Simulation summary

Task: estimate the PET-OMat-S (machine-learned potential) result for In3Al2Ga2N2As5 in Cm (remark: without LO-TO splitting).
Answer: highest optical phonon frequency at Γ 642 1/cm